compound  space group  system  theory  remark  result
AgCuGa  P-6m2  Ge substituting for Ga, 1 in 12  DFT-r2SCAN  -  lattice parameter a 4.272 Å; c lattice constant 2.836 Å; average of the 11 shortest interatomic distances from the doping site 2.758 Å; per-atom volume change ΔV/V_0 0.655 %
La4CoTe2  I4/mmm  (100)-oriented surface, 4.8 Å film  DFT-r2SCAN  -  electronic density of states near the Fermi level (within about 0.2 eV) 1.141 states/eV per atom
BiSb7P6Se2  Cm  -  DFT-r2SCAN  doubtful: it relaxed to a cell whose proportions differ from the given one's by over 8%  E_form 0.1 eV per atom
skippenite (Bi2Se2Te)  -  As substituting for Bi (As_Bi), 1 in 14  DFT (LDA)  doubtful: it includes the strain energy of another functional's geometry  substitution energy E_sub 0.8 eV